Calculated properties

glassy InGaZnO4, In atom (bonded to 6 O at 2.06 to 2.39 Å), quenched structure 3, no defects; LAK on r²SCAN geometries (remark: such values missed their lab check, which had only other elements; a learned potential made the glass); C_Q (e²qQ/h) of ¹¹⁵In: -257 MHz
NH2/NH-terminated β-Si3N4(0001) (6.0 NH2 nm⁻², 6.0 NH nm⁻²), band of the N-H stretch of hydrogen-bonded NH bonded to two Si (one mode per cell) at the reacting site after the step N-H* + SiMe3Cl → N-SiMe3* + HCl, 1.5 nm² surface cell; GGA-PBEsol (remark: not checked against measurements; the product may have lower forms; rough, from few k-points); in-plane infrared intensity Ix + Iy per cell: 1200 km/mol
amorphous SiO2 with 4.1 OH per nm², reaction O-[C3H9Si]* + Ru(EtCp)2 → O-Ru(EtCp)* + [C3H9Si]EtCp (Ru(EtCp)2 = bis(ethylcyclopentadienyl)ruthenium) at a full inhibitor layer of (dimethylamino)trimethylsilane (bound by SiMe3(NMe2) + H* → SiC3H9* + C2H7N; 2.8 per nm²), less one molecule per cell,, 1.45 nm² cell, gas at 10 Pa; transition-state theory on ωB97M-V//r²SCAN+rVV10 (remark: not checked against measurements; a higher saddle may lie on the way; from a constrained structure, not a true saddle; one patch of a glass that a learned potential made; the slab has a lower form; with estimated vibrations); log10 of the first-order rate constant for reaction of the adsorbed species, in s⁻¹, at 250 °C: -27.5
gaseous nacnac⁻, singlet, anion of: the neutral radical of the N,N'-dimethyl-2,4-pentanediiminato ligand; ωB97X-D3(BJ); shortest carbon–hydrogen bond length: 1.091 Å; longest C–H bond length: 1.114 Å; shortest carbon–nitrogen bond length: 1.311 Å; longest C–N bond length: 1.443 Å; shortest distance between two bonded carbon atoms: 1.428 Å; longest C–C bond distance: 1.531 Å
baddeleyite-type hafnium oxide, Ni in an interstitial position, charge +3, spin 1/2, about C1 symmetry, nucleus: O with 4 Hf at 2.15 to 2.27 Å, 2.62 Å from the atom with the most spin; HSE06; oxygen-17 hyperfine interaction tensor eigenvalue closest to zero: -6.96 MHz; ¹⁷O principal hyperfine coupling constant (middle by magnitude): -7.05 MHz; ¹⁷O principal hyperfine coupling constant (largest in magnitude): -33.5 MHz; core-polarisation term of the isotropic ¹⁷O HFCC: 7.04 MHz
sulfur at the Σ5 [001](310) symmetrical tilt grain boundary in fcc copper, occupying Cu lattice sites, 1.24 solutes per nm²; r²SCAN; minimum S-Cu distance: 2.24 Å; Bader charge of the S solute: -0.79 e; GB expansion along the plane normal, referenced to the clean GB: 0.04 Å
gas-phase dissociative ionization e⁻ + W(CO)4(NCMe) → W(CO)4⁺ + MeCN + 2 e⁻, NCMe: acetonitrile; r²SCAN-D4//ωB97X-D3(BJ) (remark: not checked against measurements); reaction threshold energy from thermochemistry at 0 K: 10.07 eV
porous carbon-doped oxide (SiCOH) with a methyl-to-silicon ratio of 2:3 (Si27C18O45H54 supercell), reaction Si-O + NH3 → Si-NH2 + H-O of one molecule with one Si-O bond, site selected as typical, Si–O distance 1.63 Å, first shell of 4 O for the attacked Si and 2 Si for the leaving O, Si–O–Si = 137°; PBE0-D3(BJ) on r²SCAN+rVV10 geometries (remark: not checked against measurements; the glass is a bond-switching model); encounter complex energy relative to the infinitely separated molecule and glass: 0.23 eV
non-polar orthorhombic (Pbcn) Hf0.5Zr0.5O2 with Ga on 3.12% of the cation sites and F on 1.56% of the anion sites, stress-free, one quasi-random Zr16Hf15GaO63F cell; r²SCAN+rVV10 (remark: not checked against measurements); energy relative to the polar orthorhombic Pca2_1 phase: 78.4 meV per formula unit
Si(100)-(2×1) with H-saturated dimers (1 H on each dimer Si), recoil ejection of SiH from the surface, whole SiH group kicked along the outward surface normal, 3 Si–Si bonds to the surface, group's Si atom 1.39 Å below the topmost atom, 1.18 nm² cell, 0 K; r²SCAN molecular dynamics (remark: not checked against measurements); estimated outward kinetic energy Ek retained by SiH after ejection by a recoil of 9.638 eV: 0.01 eV; estimated outward kinetic energy Ek retained by SiH after ejection by a recoil of 10.24 eV: 1.13 eV
the reaction cyclo[C(CH(CH2)(CH3))CHCC(CH3)(O)CHCH]* → cyclo[C(CH(CH2)2)CHCC(CH3)(O)CHCH]* + H* on Ru(10-15); rev-vdW-DF2 (remark: not checked against measurements); ΔE_rxn (species adsorbed separately): 0.02 eV
AlH(CH3)2* dissociation into AlH(CH3)* and CH3* on the Al/Ir-terminated IrAl(110) surface; RPBE//rev-vdW-DF2 (remark: a bond is so stretched that an adsorbate may be little more than its pieces; it probably has a faster way to split); energy barrier for the surface reaction from the adsorbed initial state: 0.50 eV
otherwise bare Ge(001)-(2×1), reaction H* + H* → H2(g) (recombinative desorption) at the two atoms of one dimer (Ge-H and Si-H), 2.56 nm² supercell; rev-vdW-DF2//r²SCAN+rVV10 (remark: not checked against measurements; other bonds change too; the surface rearranged as it relaxed); reaction energy to the separated products: 1.19 eV; ΔEr to the adsorbed product state, prior to desorption: 1.13 eV; ΔE_des of the gaseous product: 0.05 eV
HI* → H* + I* on Co(0001); rev-vdW-DF2 (remark: this method missed its lab check; no saddle was found on the path); barrier along the proposed path, relative to the adsorbed reactant: 0.05 eV; apparent activation energy along the proposed path, relative to the reactant in the gas phase: -0.55 eV
Al(CH3CH(CH2)CH3)2(acac) adsorbed on Al/Ni-terminated NiAl(110), acac: acetylacetonate; r²SCAN+rVV10//rev-vdW-DF2 (remark: the same calculation in rev-vdW-DF2 missed its lab check); E_ads (negative if bound): -1.45 eV; reaction energy to form it from solid aluminum and gaseous CH4, H2O and H2: 8.31 eV
cubic aluminum phosphide, Zr dopant on an Al site, defects of charge +1 at 1 × 10²⁰ cm⁻³, no scattering by free electrons or holes; HSE06 (partly with r²SCAN force constants) + T-matrix and Boltzmann transport (remark: the same calculation in r2SCAN missed its lab check on dopants that give free carriers; from a small supercell, whose images affect the defect strongly); average phonon-defect relaxation rate 1/τ at 1 THz, mass mismatch only: 0.22 ns⁻¹; average phonon-defect relaxation rate 1/τ at 1.5 THz, mass mismatch only: 1.6 ns⁻¹; average phonon-defect relaxation rate 1/τ at 2 THz, mass mismatch only: 8.6 ns⁻¹; average phonon-defect relaxation rate 1/τ at 3 THz, mass mismatch only: 170 ns⁻¹; average phonon-defect relaxation rate 1/τ at 4 THz, mass mismatch only: 72 ns⁻¹; average phonon-defect relaxation rate 1/τ at 6 THz, mass mismatch only: 47 ns⁻¹
amorphous InGaZnO_x (In/Ga/Zn molar ratio 10/1/1), In atom (with a share of the trapped electrons; neighbours O at 2.12, 2.16, 2.16 and 2.16 Å; nearest metal Ga at 2.81 Å; 5.45 Å from the defect) at interstitial H (charge -1; as a hydroxyl; nearest metals In at 2.6 Å, Ga at 2.7 Å, In at 2.7 Å, In at 2.7 Å and In at 2.8 Å); r²SCAN (remark: not checked against measurements; a learned potential made the glass; it may ionize in a larger cell; metals trap two of the electrons, and in HSE06 such forms are almost never as stable as charge +1; without the cell's charged background, about 0.2 eV higher per unit of positive charge; with the core hole its sign may differ); ΔEB(In 1s, initial state) with respect to the pristine-film In average: 0.42 eV; In 1s binding energy shift in the initial-state approximation, relative to the same atom without the defect: 0.21 eV
clean β-Ga2O3(010) surface, Hf atom (in Cl3Hf; bonded to 3 Cl, and to 2 O of the surface) of the adsorbed product of the step HfCl4 → HfCl3* + Cl*, 0.73 nm⁻² coverage; r²SCAN+rVV10 (remark: the surface is metastable, as it has a lower form; the product may have lower forms); minimum Hf–Cl bond length: 2.31 Å; max. Hf-Cl bond distance: 2.62 Å; minimum Hf–O bond distance to the substrate: 1.87 Å; length of the longest bond from hafnium to surface oxygen: 2.02 Å; vertical distance above the highest heavy atom of the adsorbate-free surface: 1.6 Å
vacancy of S beside a vacancy of S in free-standing monolayer PdS2 (pentagonal); r²SCAN+rVV10 with spin–orbit coupling (remark: such values missed their lab check); transition level ε(1+/0) measured from the VBM: -0.11 eV; transition level ε(1+/0) measured down from the CBM: 1.53 eV; defect level ε(+1/0) with respect to the vacuum level: -5.86 eV; transition level ε(0/1-) measured from the VBM: 1.25 eV; transition level ε(0/1-) measured down from the CBM: 0.16 eV; defect level ε(0/-1) with respect to the vacuum level: -4.49 eV
MnP-type NiSi (Pnma), Au on Ni's site next to a vacancy of Ni, in the lowest form on its migration path; GGA-PBEsol (remark: a rival form or path lies close; not checked against measurements); minimum principal component of the elastic dipole tensor (positive = expansive): 6.5 eV; median of the three elastic dipole tensor eigenvalues (positive when the crystal tends to expand): 6.5 eV; maximum eigenvalue of the elastic dipole tensor Pij (positive = expansive): 6.7 eV
EI fragmentation AlCl(NCO) + e⁻ → [NCO]⁺ + AlCl + 2e⁻ (gas phase); PBE0-D3(BJ)//ωB97X-D3(BJ) (remark: not checked against measurements); reaction threshold energy from thermochemistry at 0 K: 14.97 eV
the gas-phase dissociation AlH(NEtMe) → Al(NEtMe) + H; B2GP-PLYP-D3(BJ)//ωB97X-D3(BJ) (remark: not checked against measurements); D_0: 1.73 eV
bare C54-TiSi2(001), C atom (bonded to 3 H and Si; one of 3 alike) of intact adsorbed SiMe3(NMe2), coverage 0.64 per nm²; r²SCAN ΔSCF on r²SCAN+rVV10 geometries (remark: not checked against measurements; the thin slab distorts; the surface is metastable, as it has a lower form; a bond of the surface opens); initial-state C 1s binding-energy shift vs. C bound to 3 H and Si in gas-phase (dimethylamino)trimethylsilane, after adding the adsorbate-free substrate's work function: 0.92 eV
second intermediate in the aqueous cleavage of the Si-N bond of Si(NH2)3-NHSi(CH3)3 (a cluster model of SiCN) by water (helped by H3PO4), 3 further explicit waters, etchant at 1 mol/L, associative path; at this point: adduct; ωB97M-V/SMD//B3LYP-D4; Wiberg bond index (WBI) for the Si-N bond to the departing group: 0.71; IAO net charge q(Si) of the central atom: 1.73 e; intrinsic atomic orbital (IAO) charge of the departing nitrogen: -1.16 e; Wiberg bond order of the new Si–O bond: 0.70